Simulation summary

RPBE gives a single W adatom on one layer of pseudomorphic Al on Ru(0001) (remark: the same calculation in r2SCAN+rVV10 missed its lab check on metal adatoms; functionals disagree on its spin; the added element's arrangement is assumed) an energy of adsorption from the free atom (negative for stable adsorption) of -3.616 eV.

RPBE predicts that isolated Ru_ad on Cu(111) with a 1/4 ML N adlayer (remark: the same calculation in r2SCAN+rVV10 missed its lab check on metal adatoms; the adatom is metastable, as it's lower once it enters or rearranges the surface; the added element's arrangement is assumed) has an energy of adsorption from the free atom (negative for stable adsorption) of -6.481 eV.